{"compound": "D019 Ni3In", "system": "Cd atom occupying an In lattice site, substitution level 1/6", "method": "SevenNet-0 (machine-learned potential)", "ΔE_sub [eV]": 0.7}
{"compound": "InTeS", "space_group": "Cmcm, #63", "system": "Bi atom occupying a Te lattice site, substitution level 1/12", "method": "GGA-PBEsol", "ΔE_sub [eV]": 0.3}
{"compound": "zinc silicate", "space_group": "I-42d, #122", "system": "Fe atom occupying a Zn lattice site, substitution level 1/12", "method": "r²SCAN", "ΔE_sub [eV]": 1.0}
{"compound": "Ir3ZnGa2 intermetallic", "space_group": "P4/mmm, #123", "system": "Ni atom occupying a Zn lattice site, substitution level 1/4", "method": "HSE06", "ΔE_sub [eV]": 0.6}
{"compound": "Mg2Zn5O7 (magnesium zinc oxide)", "space_group": "C2/m, #12", "system": "Al atom occupying a Zn lattice site (site 1 of 3), substitution level 1/15", "method": "r2SCAN+D3(BJ)", "remark": "doubtful", "ΔE_sub [eV]": -1.6}
{"compound": "Mo3B2 (molybdenum boride)", "space_group": "P4/mbm, #127", "system": "Li atom occupying a Mo lattice site (12-fold site), substitution level 1/18", "method": "SG4", "remark": "doubtful", "ΔE_sub [eV]": 0.1}
{"compound": "wolframite-type magnesium tungstate", "space_group": "P2/c, #13", "system": "Bi atom occupying a Mg lattice site, substitution level 1/4", "method": "optB88-vdW", "remark": "doubtful: it includes the strain energy of another functional's geometry", "ΔE_sub [eV]": 5.7}
{"compound": "V2Ru intermetallic", "space_group": "I4/mmm, #139", "system": "Os atom occupying a Ru lattice site, substitution level 1/9", "method": "GGA-PBEsol", "ΔE_sub [eV]": -0.1}
{"compound": "YAlGeO5", "space_group": "Pbam, #55", "system": "F atom occupying an O lattice site (next to 2 Ge), substitution level 1/20", "method": "r²SCAN", "ΔE_sub [eV]": 1.7}
{"compound": "Sc2Co3Si", "space_group": "P63/mmc", "system": "In substituting for Si, 1 in 6", "method": "r²SCAN", "ΔE_sub [eV]": 2.4}
{"compound": "Cd7ZnSeTe7", "space_group": "Cm, #8", "system": "P atom occupying a Te lattice site (site 3 of 7), substitution level 1/21", "method": "r²SCAN", "ΔE_sub [eV]": 1.7}
{"compound": "Ta5B2Si", "space_group": "Fmmm, #69", "system": "Sn atom occupying a Si lattice site, substitution level 1/4", "method": "MACE-MPA-0 (machine-learned potential)", "ΔE_sub [eV]": 2.9}
{"compound": "Sr3Al2Ge4", "space_group": "C2/m", "system": "Tl substituting for Al, 1 in 6", "method": "PET-OMAD-S (machine-learned potential)", "ΔE_sub [eV]": 0.8}
{"compound": "Ti3Se4", "space_group": "P63/m", "system": "C substituting for Se (6-fold site), 1 in 16", "method": "HSE06", "ΔE_sub [eV]": 2.1}
{"compound": "Sc2ZrNi4Si4", "space_group": "Immm", "system": "Pb substituting for Si (6-fold site), 1 in 16", "method": "r²SCAN", "ΔE_sub [eV]": 2.7}
{"compound": "SrY2Al9", "space_group": "R-3m", "system": "K substituting for Sr, 1 in 4", "method": "r2SCAN+SOC", "ΔE_sub [eV]": 1.4}